Computed values

H_i point defect near the interface of a-SiO2 on a-InGaZnO4 (1.5 Å from interface 1 in a-SiO2, bonded to 1 O for q = +1 and to 1 In + 1 Zn for q = -1) was studied in r²SCAN (remark: one site in one model; one charge is only metastable; not converged with the cell's size; its depth differs with its charge; the same calculation in HSE06 missed its lab check), where its Fermi level above the amorphous InGaZnO4 VBM at which charge states +1 and -1 have equal formation energy equals 3.27 eV.